We ran r2SCANh on AgMg2AlTe4 (space group I-42m) and found that its formation energy is -0.79 eV per atom.

We ran Boltzmann equation in PET-MAD, on a structure that the potential relaxed and DFT didn't on CoSb2 (space group P21/c) (temperature: 300) and found that its share of the lattice thermal conductivity that is tunnelling between modes at 300 K by the Boltzmann equation in a learned potential is 0.93 %, its share of the heat-carrying phonons' scattering that is by four-phonon collisions at 300 K by the Boltzmann equation in a learned potential is 3.3 %, its free path beyond which half of the heat is carried at 300 K by the Boltzmann equation in a learned potential is 97.3 nm, its lattice thermal conductivity along a at 300 K by the Boltzmann equation in a learned potential is 13.34 W/(m K), its lattice thermal conductivity along b at 300 K by the Boltzmann equation in a learned potential is 14.35 W/(m K) and its lattice thermal conductivity along c at 300 K by the Boltzmann equation in a learned potential is 14.12 W/(m K).

We ran r2SCAN+rVV10 on Mg2SeS (space group P-4m2) and found that its Debye mean of the sound speeds is 2.90 km/s, its highest sound speed in any direction is 5.84 km/s, its lowest sound speed in any direction is 1.92 km/s, its acoustic impedance of a polycrystal is 14.9 MRayl and its least lattice thermal conductivity at 300 K by Cahill's model is 0.65 W/(m K).

When Ti2In2N (space group P63/mmc) is calculated with r2SCAN, with independent particles, the film's extinction coefficient k at 193 nm is 2.12 and the film's refractive index n at 193 nm is 0.98.

We ran r2SCAN meta-GGA on CdTl8 (space group I4/mmm) and found that its volume is 29.0 Å³ per atom.

We ran r2SCAN meta-GGA on Ca2YIr4Ge4 (space group I-42m) and found that its formation energy is -0.78 eV per atom.

We ran Boltzmann equation in r2SCAN+rVV10 on Cu2CdSnTe2Se2 (space group C2) and found that its share of the lattice thermal conductivity that is tunnelling between modes at 300 K by the Boltzmann equation in r2SCAN is 2.25 %, its ratio of the best direction's lattice thermal conductivity to the worst's at 300 K by the Boltzmann equation in r2SCAN is 1.21, its lattice thermal conductivity in its worst direction at 300 K by the Boltzmann equation in r2SCAN is 3.46 W/(m K), its mean width of the phonons, as a share of their frequency, at 300 K by the Boltzmann equation in r2SCAN is 2.69 % and its mean lattice thermal conductivity in r2SCAN with dispersion forces at 300 K is 3.92 W/(m K).

When Ru2SiB2 (space group I4/mmm) is calculated with phonons alone in r2SCAN, at 300 K, the mean free path of electrons at 300 K in r2SCAN, with any correction for spin-orbit coupling is 14.3 nm and the phonon-limited resistivity at 300 K is 46.17 μΩ cm.

When ordered ZrSe0.5S2.5 (space group Pm) is calculated with at 0 K, r2SCAN+rVV10, the largest clamped Pockels coefficient r is 2.26 pm/V, the largest clamped n³r is 43.3 pm/V and the clamped n³r over the permittivity along the field in the best direction is 3.93 pm/V.

When NaAg2Zn3 (space group P6/mmm) is calculated with r2SCAN meta-GGA, the formation energy is -0.06 eV per atom.

We ran r2SCAN meta-GGA on Na2CaBi2Nb4O15 (space group Cmc21) and found that its electronic permittivity by r2SCAN is 5.15.

When rutile niobium dioxide is calculated with r2SCAN, intrinsic part, bands filled at 300 K, the spin Hall conductivity in r2SCAN with the spin along its own flow is 21 ħ/e S/cm and the spin Hall conductivity in r2SCAN is -22 ħ/e S/cm.

When the (100) surface of PbPtTe (space group P213) is calculated with r2SCAN meta-GGA, the surface energy is 0.59 J/m².

When Hf2TiC3 (space group P-3m1) is calculated with r2SCAN meta-GGA, the density is 10.40 g/cm³, the energy above competing phases is 40 meV/atom, the cohesive energy is 7.72 eV/atom and the states at Fermi level is 0.13 per eV per atom.

When LaNi4Rh (space group Cmmm) is calculated with r2SCAN meta-GGA, the magnetic moment is 0.37 μB per atom.

When VMo7 (space group P4/mmm) is calculated with GGA-PBEsol, the phonon-limited resistivity at 300 K along the best direction is 5.95 μΩ cm, the ratio of the highest to the lowest resistivity by direction is 1.08, the phonon-limited resistivity at 77 K by Ziman's formula is 0.59 μΩ cm, the rise of the phonon-limited resistivity with temperature at 300 K is 0.389 % per K, the Drude lifetime of the electrons at 300 K is 14.3 fs and the plasma energy in PBEsol is 7.48 eV.

When Mg7In5 (space group Cmmm) is calculated with r2SCAN meta-GGA, the volume is 22.5 Å³ per atom.

We ran r2SCAN meta-GGA on Hf4GaC2 (space group Cmcm) and found that its volume is 15.7 Å³ per atom.

When Ca2PCl (space group R-3m) is calculated with r2SCAN meta-GGA, the density is 2.40 g/cm³ and the cohesive energy is 4.15 eV/atom.

We ran r2SCAN meta-GGA on Sr2RhO3 (space group Immm) and found that its shear modulus is 66 GPa and its Young's modulus is 166 GPa.

We ran Boltzmann equation in r2SCAN+U on Sr2Ti3O8 (space group C2/m) and found that its mean width of the phonons, as a share of their frequency, at 300 K by the Boltzmann equation in r2SCAN+U is 8.84 %.

When Sn2Te3 (space group R-3m) is calculated with r2SCAN+rVV10, for the best-conducting or the mean polarisation (remark: above a zero of ε1 at 1.11 eV that is too damped to count), the energy of the lowest plasmon for the best-conducting or the mean polarisation is 15.64 eV.

We ran r2SCAN meta-GGA on YCu2Si2 (space group I4/mmm) and found that its density is 5.80 g/cm³, its energy above competing phases is -100 meV/atom, its cohesive energy is 4.88 eV/atom and its states at Fermi level is 0.23 per eV per atom.

We ran r2SCAN meta-GGA on NbCo2B (space group P21/c) and found that its width of the hyperbolic range of photon energy is 0.00 eV, its chroma C* is 1, its lightness L* is 80, its redness a* is 0.00, its yellowness b* is 0.0 and its least plasma energy over polarisations is 1.12 eV.